Compound, Case, Functional, Remark, Result
single Al dopant replacing a host atom 2.2 Å under the Ir(111) surface, -, r2SCAN+rVV10 on rescaled rev-vdW-DF2 geometries, the same calculation in rev-vdW-DF2 missed its lab check on pure metals, "substitution energy (Al taken from solid Al, Ir returned to solid Ir) -2.06 eV; segregation energy (from the like site 4.4 Å deep, negative if this site is favored) -0.61 eV"
Si-terminated IrSi(011) surface with one Si atom at 4.5 Å depth replaced by Cl, cell edges b₀ < a₀ < c₀, rev-vdW-DF2, "this method missed its lab check on pure metals; a whole plane shifted sideways, so it may depend on the slab's size", "substitution energy (Cl taken from gaseous HCl minus ½ H2, Si returned to solid Si) 4.07 eV"